Within LAK on r²SCAN geometries, an In atom (bonded to 6 O; 3.77 Å from the defect) at an O vacancy (charge +2; the missing O was bonded to 2 In and 1 Ga; nearest metals Ga at 2.4 Å, In at 2.5 Å, In at 2.5 Å, Ga at 3.0 Å and Zn at 3.1 Å) in amorphous InGaZnO4 (remark: such values missed their lab check, which had only other elements; a learned potential made the glass) is found to have a C_Q (e²qQ/h) of ¹¹⁵In of -198 MHz.